Calculated properties

compound, case, method, ⁶⁹Ga quadrupole coupling constant [MHz], EFG asymmetry (V_xx − V_yy)/V_zz, atomic spin population (Voronoi partitioning) [electrons], net s-electron spin within the atom's projector augmented-wave sphere [electrons], N_p↑ − N_p↓ in the atom's PAW sphere [electrons], d-orbital spin population in the atom's PAW sphere [electrons]
wurtzite GaN, "In-Li pair (In_Ga–Li_Ga), charge 0, spin 1, about C1 symmetry, nucleus: Ga with 4 N at 1.93 to 1.95 Å, 3.32 Å from the atom with the most spin", HSE, 13.0, 0.18, -0.005, -0.006, -0.009, 0.009